Simulation summary

Compound & Symmetry & System & Functional & Remark & Result \\
\hline
chalcopyrite ZnSnN$_2$ & - & P$_{N}$ defect, substituted fraction x = 1/16 & PBEsol+D3 & - & theoretical HOMO-LUMO energy gap ΔE$_{HL}$ 0.027 eV \\
In6GaPAs6 & Cm & Si substituting for As (site 2 of 6), 1 in 18 & DFT (r2SCAN) & - & theoretical HOMO-LUMO energy gap ΔE$_{HL}$ 0.000 eV \\
LaCu$_4$In & F-43m, #216 & K$_{La}$ defect, substituted fraction x = 1/4 & DFT-PBEsol & - & theoretical HOMO-LUMO energy gap ΔE$_{HL}$ 0.000 eV \\
MnAl$_5$ & P-62m, #189 & - & HISS & - & theoretical HOMO-LUMO energy gap ΔE$_{HL}$ 0.037 eV \\
Sn8Ge2S9Se & P1 & neutral Ge-on-S antisite (site 7 of 9), 40-atom cell & hybrid DFT (HSE06) & - & theoretical HOMO-LUMO energy gap ΔE$_{HL}$ 0.000 eV \\
BaLa$_2$FeS$_5$ & I4/mcm, #140 & Sb$_{Fe}$ defect, substituted fraction x = 1/4 & hybrid DFT (HSE06) & - & theoretical HOMO-LUMO energy gap ΔE$_{HL}$ 0.862 eV; total magnetization of the cell 11 μ_B; largest local spin magnetic moment μ$_{spin}$ 3.464 μ_B \\
stannite Cu2ZnGeSe4 & I-42m & Si substituting for Se, 1 in 16 & hybrid DFT (HSE06) & - & theoretical HOMO-LUMO energy gap ΔE$_{HL}$ 0.000 eV \\
KNaPdSe$_2$ & Cmc2$_1$, #36 & Ag$_{Pd}$ defect, substituted fraction x = 1/6 & hybrid DFT (HSE06) & - & theoretical HOMO-LUMO energy gap ΔE$_{HL}$ 0.830 eV; total magnetization of the cell 1 μ_B; largest local spin magnetic moment μ$_{spin}$ 0.172 μ_B \\
Fe$_3$GaSn$_2$ & P6/mmm, #191 & - & DFT-PBEsol & - & theoretical HOMO-LUMO energy gap ΔE$_{HL}$ 0.000 eV \\
B20 CoSi & P213 & - & SOGGA & - & theoretical HOMO-LUMO energy gap ΔE$_{HL}$ 0.000 eV \\
Sn6GeSi9 & Cm & P substituting for Si (site 8 of 9), 1 in 27 & DFT (r2SCAN) & - & theoretical HOMO-LUMO energy gap ΔE$_{HL}$ 0.000 eV \\
Ga$_2$Al$_5$As$_2$Sb$_5$ & R3m, #160 & Al$_{Sb}^{0}$ defect (site 2 of 5), 42-atom supercell & hybrid DFT (HSE06) & doubtful: the moment doesn't fit the electron count, so bands are partly filled on this k-mesh & theoretical HOMO-LUMO energy gap ΔE$_{HL}$ 0.000 eV; total magnetization of the cell 1 μ_B; largest local spin magnetic moment μ$_{spin}$ 0.126 μ_B \\
alpha-NbO2 & I41/a & neutral Nb vacancy (site 2 of 2), 48-atom cell & hybrid DFT (HSE06) & - & theoretical HOMO-LUMO energy gap ΔE$_{HL}$ 0.000 eV \\
LaTl$_2$P$_2$S$_7$ & C2/m, #12 & V$_{P}^{0}$ defect (next to 4 S), 24-atom supercell & DFT (LDA) & - & theoretical HOMO-LUMO energy gap ΔE$_{HL}$ 0.000 eV \\
FeGa$_3$ & P4$_2$/mnm, #136 & Rh$_{Ga}$ defect (2-fold site), substituted fraction x = 1/24 & DFT (LDA) & doubtful: the moment doesn't fit the electron count, so bands are partly filled on this k-mesh & theoretical HOMO-LUMO energy gap ΔE$_{HL}$ 0.000 eV \\
BaB$_6$ & Pm-3m, #221 & B$_{i}^{0}$ defect, 28-atom supercell & hybrid DFT (HSE06) & - & theoretical HOMO-LUMO energy gap ΔE$_{HL}$ 0.000 eV \\